Formula & Space group & System & Method & Remark & Result \\
\hline
orthorhombic Hg$_2$ZnO$_3$ & #36 & - & HISS & - & calculated E$_g$^dir 0.701 eV \\
orthorhombic Ti$_6$RuCu$_5$ & #35 & - & PET-MAD-S 1.6 (machine-learned potential) & - & enthalpy of formation -0.2 eV per atom \\
trigonal NiCuIn$_3$ & #156 & V$_{In}$ (q = 0) (next to 3 Cu, 6 In and 2 Ni), supercell of 30 atoms & PBEsol & doubtful & density of states within about 0.4 eV of the Fermi energy 0.312 states/eV per atom \\
monoclinic HfTe$_3$ & #11 & - & r2SCAN+rVV10 & - & density of states within about 0.4 eV of the Fermi energy 0.296 states/eV per atom \\
rhombohedral LaRh$_2$CoGa$_4$ & #166 & - & r2SCAN & - & enthalpy of formation -0.6 eV per atom \\
triclinic TlBi$_2$Cl$_7$ & #2 & In$_{Tl}$, site fraction 1/4 & HISS+SOC & - & calculated widest band gap in the vicinity of the Fermi level 3.430 eV; calculated HOMO-LUMO gap 3.430 eV \\
monoclinic Hf$_3$PtS$_8$ & #10 & - & MACE-MPA-0+D3(BJ) (machine-learned potential) & - & enthalpy of formation -1.3 eV per atom \\
orthorhombic BaCaCdAsBi & #36 & (010)-oriented surface, 9.3 Å thick layer & PBEsol & - & calculated band gap E$_g$ 0.0 eV \\
orthorhombic Pb$_2$CdSSe$_2$ & #44 & (100)-oriented surface, 10.3 Å thick layer & PBEsol & - & surface formation energy 0.6 J m-2 \\
orthorhombic Sc$_2$Ni$_2$Si & #71 & (100)-oriented surface, 7.8 Å thick layer & PET-OMat-S (machine-learned potential) & - & surface formation energy 1.6 J m-2 \\
monoclinic ordered In$_2$Se$_{0.75}$S$_{0.25}$ & #8 & - & HSE06 & - & calculated band gap E$_g$ 0.0 eV \\
tetragonal SrRuSb$_2$ & #129 & (100)-oriented surface, 4.4 Å thick layer & r2SCAN & - & E$_{vac}$ − E$_{VBM}$ 4.2 eV \\
L12 NbRh$_3$ & - & - & r2SCAN+rVV10 & - & enthalpy of formation -0.6 eV per atom \\
Nb2CrMn3Ru6 & C2/m & - & PBEsol & - & density of states within about 0.4 eV of the Fermi energy 0.848 states/eV per atom; spin polarisation near the Fermi level 52.00 %; largest atomic spin magnetic moment 3.204 μ_B; energy of mixing ΔE$_{mix}$ (reference states: NbMnRu$_2$ and CrMnRu$_2$, both in space group P4/mmm) 17.46 meV/atom \\
tetragonal Pd$_{12}$AuSn$_3$ & #123 & Pt$_{Pd}$ (site 2 of 5), site fraction 1/24 & r2SCAN+D3(BJ)+SOC & - & density of states within about 0.4 eV of the Fermi energy 0.667 states/eV per atom \\
CoRh3Ni4Cu6 & Pm & - & PET-OMat-S (machine-learned potential) & - & cell volume per atom 12 Å^3/atom \\